{"formula": "orthorhombic HgCd2STe2(010)", "sg": "Imm2", "case": "t_film = 8.9 Å", "xc": "WC", "electron affinity [eV]": 4.33}